{"compound": "gaseous BiCl2(NEt2)", "method": "PBE0-D3(BJ)", "shortest Bi–Cl bond distance between the central atom and a ligand [angstrom]": 2.444, "max. Bi-Cl bond length (central atom to ligand) [angstrom]": 2.481, "Bi-N bond length (central atom to ligand) [angstrom]": 2.107, "intrinsic atomic orbital charge on the central Bi [e]": 1.12, "QTAIM atomic charge q(Bi) at the central atom [e]": 1.53}
{"compound": "gaseous BiCl3⁺", "system": "doublet, cation of: bismuth trichloride", "method": "ωB97X-D3(BJ)", "distance from the Bi centre to the nearest ligand Cl atom [angstrom]": 2.336, "longest Bi–Cl distance from the central atom to a ligand [angstrom]": 2.493, "minimum bond angle θ(Cl–Bi–Cl) [deg]": 63, "largest Cl–Bi–Cl bond angle [deg]": 97}